DFT results

At the PET-OMat-S (machine-learned potential) level, tetragonal Ir4RhAl5 (space group P4/mmm, No. 123) (remark: without LO-TO splitting) shows a highest phonon wavenumber at q = 0 (without LO–TO splitting) of 410 cm^-1. At the HSE level, orthorhombic Ca2MgO3(0 0 1) (space group Immm, No. 71) (9.8 Å thin film) shows an ionization potential (IP) of 4.10 eV. According to BEEF-vdW, VCoNi2 (space group P4/mmm) (remark: doubtful: it includes the strain energy of another functional's geometry) has an energy of mixing ΔE_mix (reference states: VCo3 and VNi3, both in space group Pm-3m) of -27.66 meV/atom. At the optB86b-vdW level, tetragonal Hf3Te (space group I-4, No. 82) shows an electronic density of states near the Fermi level (within about 0.4 eV) of 0.689 states/eV per atom. According to r²SCAN, the (11-20) surface of CuAlF6 (space group R-3) (7.3 Å film) has a total magnetic moment per atom of 0.08 μ_B/atom. According to HISS+SOC, the (11-20) surface of In2Ga2PSb3 (space group P3m1) (8.7 Å film) has a theoretical bandgap of 1.55 eV. According to r²SCAN, a neutral Ge vacancy (site 6 of 7) in Ge7Si5 (space group Pm) (24-atom cell) has a mean radial displacement of the defect's first coordination shell (positive outward) of -0.053 angstrom and a largest displacement magnitude among host-lattice atoms of 0.241 angstrom. At the HSE level, the (100) surface of LaMn2GeSi (space group I4mm) (4.0 Å film) shows a total magnetic moment per atom of 1.61 μ_B/atom. According to PET-OMat-S (machine-learned potential), a neutral missing Ru atom (v_Ru) (next to 2 Ge, 2 Mo, 4 Ru and 6 Si) in monoclinic Mo2Ru3Si3Ge2 (space group P2/m, No. 10) (pure-element reservoirs, 30-atom supercell) has an energy of formation of 1.77 eV. At the r2SCAN+D3(BJ)+SOC level, hexagonal TiPo(11-20) (space group P63/mmc, No. 194) (3.7 Å thin film) shows an E_vac − EF of 3.73 eV. According to r2SCAN+rVV10, the (110) surface of Pd2NiAu (space group P4/mmm) (3.9 Å film) (remark: doubtful: the run may have ended in a false, metastable or unconverged electronic or spin state) has an E_vac − EF of 5.21 eV. At the r2SCAN+rVV10 level, triclinic Cs4Cu3NiAs4 (space group P1, No. 1) shows a theoretical bandgap of 0.00 eV. At the PBEsol+DMFT level, hexagonal WCoGe(10-10) (space group P-62m, No. 189) (10.4 Å thin film) shows a theoretical bandgap of 0.00 eV. According to HSE, rhombohedral ordered CdS0.5Te0.5(11-20) (space group R3m, No. 160) (4.4 Å thin film) has a theoretical minimum direct band gap of 2.931 eV. According to MGGAC, a neutral B vacancy in BaPd4B (space group Pnma) (24-atom cell) has an electronic density of states near the Fermi level (within about 0.4 eV) of 0.306 states/eV per atom. At the r²SCAN level, tetragonal Ti6RhCu (space group I4/mmm, No. 139) shows a volume of 15.7 Å^3/atom. At the r2SCAN+rVV10 level, rhombohedral SrCaNiZn(11-20) (space group R3m, No. 160) (8.3 Å thin film) shows a surface energy per unit area of 0.82 J/m^2. According to r2SCAN-L, W replacing Ta (W_Ta) in a sheet of PtTa2Se6 (sublattice concentration 1/6) has an energy of substitution of 1.77 eV. According to r2SCAN+SOC, a neutral Au-on-La antisite defect (Au_La) in tetragonal La2PtAu3Al4 (space group P-4m2, No. 115) (supercell of 30 atoms) has an electronic density of states near the Fermi level (within about 0.4 eV) of 0.474 states/eV per atom. At the DFT-LDA level, hexagonal BaCu2Si(11-20) (space group P63/mmc, No. 194) (10.3 Å thin film) (remark: doubtful) shows an electronic density of states near the Fermi level (within about 0.2 eV) of 0.353 states/eV per atom. According to MACE-MPA-0+D3(BJ) (machine-learned potential), monoclinic CaBiO2Br (space group P21/m, No. 11) has a volume of 20.1 Å^3/atom. At the GAM level, rhombohedral SrRh2Zn(10-10) (space group R-3m, No. 166) (7.6 Å thin film) shows an E_vac − EF of 3.64 eV. According to PBEsol+D3(BJ), In replacing Mg (In_Mg) (site 1 of 3) in tetragonal SrMg6Ga2 (space group P4/mmm, No. 123) (sublattice concentration 1/24) has an electronic density of states near the Fermi level (within about 0.4 eV) of 0.399 states/eV per atom. According to r2SCAN+D3(BJ), a nanosheet of rhombohedral La2GeI2 (space group R-3m, No. 166) (3 ML) has a cleavage energy of 0.21 J/m^2.